{"compound": "TiMnNiAl", "space_group": "F-43m", "method": "r²SCAN", "plasmonic quality −ε1/ε2 at 633 nm": 0.11, "sunlight absorbed by an opaque piece [%]": 43, "daylight through a 10 nm film [%]": 25, "mean interband ε2 from 800 to 2500 nm": 32}
{"compound": "Sr₃Rh₄Zn₄", "space_group": "I-43m, cubic", "method": "r²SCAN", "plasmonic quality −ε1/ε2 at 633 nm": 0.51, "sunlight absorbed by an opaque piece [%]": 38, "daylight through a 10 nm film [%]": 30, "mean interband ε2 from 800 to 2500 nm": 44}